Compound & Space group & System & Theory & Remark & Substitution energy E_sub [eV] \\
\hline
orthorhombic calcium titanium trioxide & - & scandium substitutional on calcium, 1 out of 8 & PET-OMat-S (machine-learned potential) & - & -0.41 \\
ordered Hf0.5Ti0.5Al2 & F-43m, #216 & lead substitutional on aluminum, 1 out of 32 & SCAN+rVV10 & doubtful: it includes the strain energy of another functional's geometry & 1.97 \\
In8P5As3 & P3m1 & S substituting for P (site 5 of 5), 1 in 15 & HSE06 & doubtful & 0.37 \\
InHfMg2 & P4/mmm, #123 & tungsten substitutional on hafnium, 1 out of 8 & r2SCAN+SOC & doubtful: it includes the strain energy of another functional's geometry & 2.19 \\
Ga8Ag3Y3 & C2/m, #12 & calcium substitutional on yttrium (17-fold site), 1 out of 6 & PBEsol & - & 0.33 \\
ordered Mg0.2Hg0.4Zn0.4Te & I-4m2, #119 & aluminum substitutional on magnesium, 1 out of 5 & rVV10 & doubtful: it includes the strain energy of another functional's geometry & 1.19 \\
In4AgAu & P4/mmm, #123 & lithium substitutional on silver, 1 out of 4 & PBEsol & - & -0.07 \\
rhombohedral perovskite lanthanum aluminium oxide & - & arsenic substitutional on oxygen, 1 out of 24 & r²SCAN & doubtful: it includes the strain energy of another functional's geometry & 10.91 \\